Computed values

## LuPtP (space group F-43m)
HSE06 with spin-orbit coupling results
HSE06+SOC band gap: 0.30 eV
signed inversion gap at the HSE06 level (positive if normal, negative if inverted): -0.94 eV